Calculated properties

| Crystal | Space group | Case | Method | Remark | ΔEf [eV atom⁻¹] | observed |
|---|---|---|---|---|---|---|
| I2Sn | #62 | - | LDA | doubtful: it includes the strain energy of another functional's geometry | -0.80 | I2Sn (C2/m): formation enthalpy -144 kJ/mol, or -0.4975 eV/atom (298 K) |
| Ba2BiSbO6 | R-3 | - | r2SCAN | - | -2.24 | - |
| ScInO3 | P63/mmc | - | MACE-MPA-0+D3(BJ) (machine-learned potential) | - | -2.63 | - |
| BrClLi6O2 | #123 | - | PBE | - | -1.79 | - |
| ordered Ge0.75Si0.25O2 | #10 | - | PBEsol | - | -1.99 | - |
| O4SiTi | #160 | - | SevenNet-0 (machine-learned potential) | - | -2.94 | - |
| InAg7O4 | C2/m | - | PBE | - | -0.15 | - |
| HfCr2N3 | I4/mmm | - | LDA | doubtful: it includes the strain energy of another functional's geometry | -1.33 | - |
| GeRhSnTe6V | - | 2D sheet | MACE-MPA-0 (machine-learned potential) | - | -0.24 | - |
| AlGa2O6Sc | #148 | R-3 order with 0% unlike pairs | SevenNet-0 (machine-learned potential) | - | -2.55 | - |
| Al2BGaN4 | #6 | - | PET-OMat-S (machine-learned potential) | - | -0.98 | - |
| CsAgMgSe2 | P-4m2 | - | r2SCAN | - | -0.56 | - |
| TiCu2Al | P4mm | - | PET-OMat-S (machine-learned potential) | - | -0.20 | - |
| rock-salt SeSn | #225 | - | r²SCAN+rVV10 | doubtful: it includes the strain energy of another functional's geometry | -0.45 | SeSn (Pnma): formation enthalpy -21.7 kcal/mol, or -0.471 eV/atom (298 K, hot-zone calorimetry) |
| Co3Ge2SiTi3 | #189 | - | LDA | doubtful: it includes the strain energy of another functional's geometry | -0.78 | - |
| Ta3NbC2 | P2/m | - | SCAN | doubtful: it includes the strain energy of another functional's geometry | -0.62 | - |